Crystal	System	Functional	Remark	Quadrupole coupling C_Q of ¹⁷O [MHz]
a-InGaZnO4	O atom (bonded to 3 In, 1 Ga and 1 Zn; to 3 In and 1 Ga without the defect; 3.95 Å from the defect) at interstitial H (charge -1; as H on metal; nearest metals In at 1.9 Å, In at 2.0 Å, Zn at 3.3 Å, Zn at 3.3 Å and Ga at 3.3 Å)	LAK on r2SCAN geometries	such values missed their lab check; a learned potential made the glass; usually not the lowest form at this charge	-3.15